First-principles data

AgBaFTe (space group No. 129) was studied in r2SCAN+rVV10, without spin-orbit coupling, averaged at 300 K, over all directions, where its mean hole mass equals 0.69 mₑ.
SrY2Te4 (space group P2/m) was studied in r2SCAN+rVV10, where its energy of formation equals -1.77 eV/atom.
Within r²SCAN, the (331) surface of Fe2TiAl (space group Fm-3m) is found to have a surface energy of 2.25 J/m2.
Within r²SCAN, Sr6Ga7O16 (space group I-43d) is found to have a density of 4.16 g/cm³, an energy above competing phases of 30 meV/atom, a cohesive energy of 5.14 eV/atom and a states at Fermi level of 0.07 per eV per atom.